Calculated properties

Crystal & Space group & Case & Theory & Result \\
\hline
Zr3NbAl2C2 & P3m1 & - & HSE12 & volume 16 Å³/atom \\
Ag₃CuO₁₂V₄ & Immm & +1.5% (001) biaxial strain & PBEsol & lattice constant a 7.449 Å; lattice constant b 7.449 Å; lattice constant c 7.298 Å; density 6.421 g/cm³; mean distance to the nearest neighbour 1.977 Å; shortest distance from Cu to its first shell of neighbours 2.015 Å \\
CaPb2Te3 & Immm & - & mBJ & calculated smallest direct gap 1.826 eV \\
Ag4SiGeS6 & P1 & - & HSE06 & calculated smallest direct gap 2.021 eV \\